DFT results

PBEsol+D3(BJ) gives InSbPAs in Pmm2, orthorhombic a density of states within about 0.2 eV of the Fermi level of 0.295 states/eV per atom and a mean Fermi velocity of 7.353 10⁵ m/s.
DFT-PBEsol predicts that hexagonal ZnS (B4-type starting model) (remark: doubtful: it includes the strain energy of another functional's geometry) has an energy relative to the P63mc (form 1) structure of 1.19 meV/atom.
SevenNet-0+D3(BJ) (machine-learned potential) predicts that Cu2Nb4O11 in C2/m has an energy of formation of -2.08 eV per atom.
DFT-PBE predicts that cubic ScN (shear strain of +1.12% between the [110] and [001] directions) has a density of states within about 0.2 eV of the Fermi level of 0.023 states/eV per atom.
DFT-PBEsol gives AgMg2OH3 in P4/mmm, tetragonal a calculated band gap of 0.00 eV.
WC gives MoCo in R-3m, rhombohedral a density of states within about 0.4 eV of the Fermi level of 1.148 states/eV per atom and a largest spin moment on one atom of 0.901 μB.
HSE03 gives a nanosheet of ReSSe a calculated band gap of 0.00 eV.
AM05 predicts that vacancy-ordered double perovskite Rb2TeCl6 in Fm-3m, cubic (ε_biax = -1.2% in the (001) plane) (remark: doubtful) has a hole mass (harmonic mean over directions) of 2.040 m_e.
GFN1-xTB (tight binding) predicts that NbW2MoS8 in P3m1 has a density of states within about 0.4 eV of the Fermi level of 0.257 states/eV per atom.
PBE+D3(BJ) predicts that Bi2Pd in I4/mmm (-3.6% uniaxial strain along [110]) has a lowest optical phonon at the zone centre (negative if imaginary) of 33.66 cm⁻¹.
DFT-PBE gives RuWN2 in R-3m, rhombohedral a density of states within about 0.2 eV of the Fermi level of 0.594 states/eV per atom and a mean Fermi velocity of 5.455 10⁵ m/s.
DFT (LDA) predicts that Sn3Ge4SeTe6 in Cm has a hole mass (harmonic mean over directions) of 0.203 m_e.
HSE06@PBE predicts that double perovskite Sr2GaTaO6 in Fm-3m, cubic (ε_biax = +2% in the (110) plane) has a calculated smallest direct gap of 5.662 eV.
DFT-r2SCAN gives orthorhombic NiGe in Pnma, orthorhombic (-2.25% [100] uniaxial strain, lateral dimensions fixed) a density of states within about 0.2 eV of the Fermi level of 0.302 states/eV per atom.
DFT-PBE predicts that Ni3Cu7Sn3 in P6_3, hexagonal has a lattice constant a of 7.249 Å and a lattice constant c of 7.915 Å.
PBE+D3(BJ) gives Be4I5Br3 in P1, triclinic (ε_biax = -1% in the (001) plane) a mean electron mass of 0.91 electron masses.
DFT-PBEsol gives Cu3In2GaSe6 in P-4m2, tetragonal (ε_biax = +0.5% in the (001) plane) a strain normal to the (001) plane of -0.651 %.
DFT-r2SCAN predicts that Co3Pt in Pm-3m, cubic has a density of states within about 0.2 eV of the Fermi level of 0.704 states/eV per atom, a mean Fermi velocity of 4.028 10⁵ m/s, a spin polarisation near the Fermi level of -73.76 % and a largest spin moment on one atom of 2.100 μB.
DFT-PBE predicts that NaTlSb2Se4 in C2/m, monoclinic (remark: doubtful) has a calculated smallest direct gap of 0.692 eV.
MS2 gives SnPbO2 in Cmc2_1, orthorhombic a hole mass (harmonic mean over directions) of 1.278 m_e.
DFT-r2SCAN gives Si3SnC2 in P321, trigonal a volume of 14.7 Å³ per atom.
HSEsol gives VOF3 in P41 a calculated smallest direct gap of 4.963 eV.
rev-vdW-DF2 gives WTaTe4 in P-6m2, hexagonal (ε_biax = +1.5% in the (0001) plane) a volume of 26.7 Å³ per atom.
DFT-r2SCAN predicts that RuNbO4 in Cmmm, orthorhombic has a density of states within about 0.2 eV of the Fermi level of 0.367 states/eV per atom, a spin polarisation near the Fermi level of -68.73 % and a largest spin moment on one atom of 0.983 μB.